DFT results

According to DFT-r2SCAN, a •N≡Si2Ga dangling bond with an added F, near the interface of Si3N4 on polar-face Al0.25Ga0.75N (a-Si3N4, 1.3 Å from interface 1 on metal-polar Al0.25Ga0.75N(0001)) (remark: one site in one model; a lower structure may be missing; the passivant doesn't stay bonded at the defect; the defect moves or rebonds away from this site; the same calculation in HSE06 missed its lab check) has a thermodynamic charge-state transition energy (-1/-2) from the valence band top of Al0.25Ga0.75N of 1.16 eV. At the DFT-HSE06 level, a Ga vacancy near the interface of SiO2 on the polar faces of Al0.25Ga0.75N (1.2 Å into the Al0.25Ga0.75N from interface 2, the N face, (000-1), of Al0.25Ga0.75N against SiO2, at a site bonded to 4 N) (remark: one site in one model; includes a wider rearrangement of the stack; not converged with the cell's size; this method missed its lab check) shows a thermodynamic charge-state transition energy (+2/+1) from the valence band top of Al0.25Ga0.75N of 1.86 eV, a (+2/+1) charge transition level below the CBM of Al0.25Ga0.75N of 1.86 eV, a (+2/+1) charge transition level above the a-SiO2 VBM of 2.75 eV and a depth of the (+2/+1) defect level below the conduction band edge of amorphous SiO2 of 4.72 eV. At the DFT-HSE06 level, vacant Al site near the boundary between Al2O3 and Al0.25Ga0.75N(0001) (4.1 Å deep in Al0.25Ga0.75N from interface 2, the N-polar (000-1) face of Al0.25Ga0.75N in contact with Al2O3, 4-fold N coordinated) (remark: one site in one model; a metastable level; the defect moves or rebonds away from this site; a broken-symmetry spin state; this method missed its lab check) shows a thermodynamic charge-state transition energy (+2/+1) from the valence band top of Al0.25Ga0.75N of 1.04 eV, a (+2/+1) charge transition level below the CBM of Al0.25Ga0.75N of 2.67 eV, a (+2/+1) charge transition level above the a-Al2O3 VBM of 2.08 eV and a depth of the (+2/+1) defect level below the conduction band edge of amorphous Al2O3 of 3.36 eV.